Crystal  Space group  Method  Remark  Magnetic moment per atom [μB per atom]
Ba3Y2Zr2Si16N28  Cm  r2SCAN meta-GGA  -  0.00
Ba2Ir9Al9  P4/nmm, no. 129  r2SCAN+rVV10  the magnetic order is undecided  0.00
Pt5AgP  P4/mmm  r2SCAN meta-GGA  -  0.00
Ca11ZnC24  Pm, no. 6  r2SCANh  -  0.00
W4CoSi  P4/mcc  r2SCAN meta-GGA  -  0.00
KAc2O2N  P-3m1, no. 164  PBE0  -  0.00
CaMg15SnSi7O32  Cm, no. 8  r2SCAN0  -  0.00
Sr3Al2O5Te  P4/mmm, no. 123  r2SCAN meta-GGA  -  0.00